Calculated properties

We ran r2SCAN on the As-vacancy pair (As(N)–V(N)) in alpha-gallium(III) nitride (lowest-energy configuration for each charge state) (remark: not checked against measurements) and found that its lowest eigenvalue of the elastic dipole tensor in charge state +1, with the Fermi level at the VBM (positive for lattice expansion) is 15.5 eV, its intermediate principal value of the elastic dipole tensor (positive = expansive) for charge state +1, Fermi level at the VBM is 21.5 eV and its P1 in the +1 charge state for EF = Ev (elastic dipole principal values ordered P1 ≥ P2 ≥ P3, positive for dilatation of the crystal) is 22.6 eV.